DFT results

When MnZnMg14O16 (space group Pmmm) is calculated with r2SCAN+U, the hole mass (along a) is 2.5 m_e and the hole mass (along b) is 3.5 m_e.
We ran r2SCAN+rVV10 on AgSr2Sb2 (space group C2/m) and found that its states at Fermi level with spin-orbit coupling is 0.04 per eV per atom.
We ran r2SCAN on Rh2CrSi (space group Cmcm) and found that its plasma frequency is 2.48 eV, its rms Fermi velocity is 2.65 ×10⁵ m/s, its resistivity times mean free path is 22.9 ×10⁻¹⁶ Ω m², its lowest plasma frequency is 2.00 eV, its highest plasma frequency is 2.79 eV and its resistivity times mean free path along best axis is 18.4 ×10⁻¹⁶ Ω m².
We ran r2SCAN+rVV10 on C2H8NCl (space group P21/m) and found that its gap slope with pressure is 199 meV/GPa, its theoretical gap slope with log volume is -2.95 eV, its theoretical least direct gap slope with log volume is -2.91 eV and its hydrostatic bulk modulus is 14.8 GPa.
We ran r2SCAN+rVV10 on Sn2MnSbS5 (space group Cmc21) and found that its energy of formation is -0.48 eV/atom.
We ran r2SCAN on Al4RuNi3 (space group P4/mmm) and found that its plasma frequency is 5.31 eV, its rms Fermi velocity is 5.79 ×10⁵ m/s, its resistivity times mean free path is 11.2 ×10⁻¹⁶ Ω m², its lowest plasma frequency is 3.48 eV, its highest plasma frequency is 6.02 eV and its resistivity times mean free path along best axis is 8.73 ×10⁻¹⁶ Ω m².
When Sn2InPd8 (space group C2/m) is calculated with r2SCAN, the energy of formation is -0.46 eV/atom.
When Rh2La3B2N3 (space group I4/mmm) is calculated with r2SCAN, the mean Bader charge (La) is 1.76 e, the mean Bader charge (Rh) is -0.51 e, the mean Bader charge (B) is 0.79 e and the mean Bader charge (N) is -1.95 e.